r2SCAN run on K4CoH6 (Im-3m) finished: density ρ = 1.61 g/cm^3, energy above the convex hull of competing phases = 85 meV atom⁻¹, cohesive energy E_c = 2.22 eV atom⁻¹, DOS at the Fermi level = 0.23 per eV per atom
r2SCAN run on γ-Ge3N4 (Fd-3m, no. 227) finished: formation energy per atom = -0.1 eV atom⁻¹; vs expt.: Ge3N4 (phase not stated): formation enthalpy = -63 kJ/mol
r2SCAN run on TlW2O5N (Ima2, no. 46) finished: atomic volume = 16 Å3/atom
r²SCAN+rVV10 run on MgAu8Sb (P4/m) finished: density ρ = 16.02 g/cm^3, cohesive energy E_c = 3.63 eV atom⁻¹, DOS at the Fermi level = 0.29 per eV per atom
r²SCAN+U run on NiFe3O6 (P21) finished: atomic volume = 10 Å3/atom
PBE run on SrCaCu (Fmmm) finished: atomic volume = 32 Å3/atom
HSE06 run on RbNa2CuSe2 (I4/mmm, no. 139) finished: calculated band-gap energy = 2.7 eV
r²SCAN+rVV10 run on RbGeI3 (Pnma) finished: total magnetic moment per atom = 0.0 μB/atom